Computed values

formula; system; method; remark; N 1s XPS binding energy referred to the vacuum level of the surface before adsorption and calibrated to a single measured peak [eV]; N 1s CLS relative to the substrate component [eV]
Si3N4(0001) (β phase, NH2: 6.0 nm⁻², NH: 6.0 nm⁻²); "surface N atom (bonded to 2 H, and to Si of the adsorbate; accepting an H bond from N, donating an H bond to N; 0.9 Å above the adsorbate-free surface's top heavy atom) beside reacted SiCl2 (turned into Cl2H2NSi (with NH2 from the slab, on Si)), θ = 0.67 nm⁻²"; PBEsol ΔSCF on r2SCAN+rVV10 geometries; "its lab check passed, but had no case like this; other products may be lower"; 402.55; 2.00